Simulation summary

We ran r²SCAN+rVV10 with HSE06 band edges on hexagonal Ho(10-10)/hexagonal Mg3BN3(10-10) (remark: this method failed a lab check: a barrier's change between two metals on one substrate; 4f levels left out) and found that its n-type SBH is 0.274 eV and its p-type SBH is 2.30 eV.
When a Ca contact on SiGe(110) is calculated with r²SCAN with HSE06 band edges, the n-type SBH is 0.618 eV and the p-type SBH is 0.417 eV.
When hexagonal AuSn(0001)/orthorhombic Au2O3(010), lattice match 2 is calculated with r²SCAN+rVV10 with HSE06 band edges (remark: this method failed a lab check: a barrier's change between two metals on one substrate), the n-type SBH is 1.21 eV and the p-type SBH is 1.29 eV.
We ran r²SCAN+rVV10 with HSE06 band edges on P-6m2 LiPd(10-10) on Pnma LaYO3(100) (remark: this method failed a lab check: a barrier's change between two metals on one substrate) and found that its n-type SBH is 2.95 eV and its p-type SBH is 3.41 eV.
When delafossite PtCoO2(0001)/layered antiperovskite Na4OI2(001), lattice match 2 is calculated with r²SCAN+rVV10 with HSE06 band edges (remark: this method failed a lab check: a barrier's change between two metals on one substrate), the n-type SBH is 1.05 eV and the p-type SBH is 2.68 eV.
We ran r²SCAN with HSE06 band edges on a GdSi contact on CdTe(001) (remark: this method failed a lab check: a barrier's change between two contacts on one III–V crystal; this method failed a lab check: a barrier's change between two nitrides or other such compounds on Si or Ge; 4f levels left out) and found that its n-type SBH is 0.368 eV and its p-type SBH is 0.875 eV.
When Fm-3m DyH2(111) on F-43m GaSb(110) is calculated with r²SCAN+rVV10 with HSE06 band edges (remark: this method failed a lab check: a barrier's change between two metals on one substrate; 4f levels left out), the n-type SBH is 0.440 eV and the p-type SBH is 0.175 eV.
We ran r²SCAN+rVV10 with HSE06 band edges on face-centered cubic Ag(100)/orthorhombic SrZnO2(101), lattice match 2 (remark: this method failed a lab check: a barrier's change between two metals on one substrate) and found that its n-type SBH is 1.78 eV and its p-type SBH is 2.08 eV.
We ran r²SCAN with HSE06 band edges on a Cd contact on AlGaAs2(001) (remark: this method failed a lab check: a barrier's change between two contacts on one III–V crystal; this method failed a lab check: a barrier's change between two nitrides or other such compounds on Si or Ge) and found that its n-type SBH is 1.35 eV and its p-type SBH is 0.390 eV.
We ran r²SCAN+rVV10 with HSE06 band edges on P21/c MoO2(10-1) on F-43m AlAs(110) (remark: this method failed a lab check: a barrier's change between two metals on one substrate) and found that its n-type SBH is 1.29 eV and its p-type SBH is 0.690 eV.
When TiSi2(111) (Fddd)/anti-Ruddlesden–Popper Ca4Bi2O(001) is calculated with r²SCAN+rVV10 with HSE06 band edges (remark: this method failed a lab check: a barrier's change between two metals on one substrate), the n-type SBH is 0.966 eV and the p-type SBH is -0.0430 eV.
When hexagonal Ru(0001)/cubic BaS(100) is calculated with r²SCAN+rVV10 with HSE06 band edges (remark: this method failed a lab check: a barrier's change between two metals on one substrate), the n-type SBH is 0.279 eV and the p-type SBH is 2.79 eV.
We ran r²SCAN+rVV10 with HSE06 band edges on face-centered cubic Ag(111)/orthorhombic Ta3N5(001) (remark: this method failed a lab check: a barrier's change between two metals on one substrate) and found that its n-type SBH is 0.641 eV and its p-type SBH is 1.59 eV.
We ran r²SCAN+rVV10 with HSE06 band edges on Cr(110) on Li2O(111) (antifluorite structure) and found that its n-type SBH is 5.08 eV.
When Pm-3n Nb3Ge(110) on F-43m AlSb(110) is calculated with r²SCAN+rVV10 with HSE06 band edges (remark: this method failed a lab check: a barrier's change between two metals on one substrate), the n-type SBH is 0.809 eV and the p-type SBH is 0.745 eV.
We ran r²SCAN with HSE06 band edges on an Au contact on InAs(110) (remark: this method failed a lab check: a barrier's change between two contacts on one III–V crystal; this method failed a lab check: a barrier's change between two nitrides or other such compounds on Si or Ge) and found that its n-type SBH is -0.257 eV and its p-type SBH is 0.506 eV. Measurements on Au on InAs find a Schottky barrier for holes of 0.47 eV.